First-principles data

| compound | symmetry | system | theory | energy of a vacancy of the most electronegative element with the RPA's correction [eV] |
|---|---|---|---|---|
| TaRu7 | P-6m2, hexagonal | neutral v(Ru) | r2SCAN with the RPA's correction | 2.77 |
| HfSiO4 | I4_1/amd, tetragonal | neutral v(O) | r2SCAN with the RPA's correction | 6.28 |
| Mg3V2O8 | Cmce, orthorhombic | neutral Va(O) | r2SCAN with the RPA's correction | 5.19 |
| MgSb2O6 | P4_2/mnm, tetragonal | neutral v(O) | r2SCAN with the RPA's correction | 4.27 |
| Zr5BN4 | I4/m, tetragonal | neutral v(N) | r2SCAN with the RPA's correction | 3.48 |
| ordered W0.5Mo0.5 | Fd-3m, cubic | neutral v(W) | r2SCAN with the RPA's correction | 3.65 |
| ScTiN2 | R-3m, rhombohedral | neutral v(N) | r2SCAN with the RPA's correction | 3.74 |
| TiTaC2 | P4/mmm, tetragonal | neutral v(C) | r2SCAN with the RPA's correction | 0.71 |
| Ti5O2 | C2/c | neutral O vacancy | r2SCAN with the RPA's correction | 5.56 |
| HfPd2 | I4/mmm, tetragonal | neutral v(Pd) | r2SCAN with the RPA's correction | 2.28 |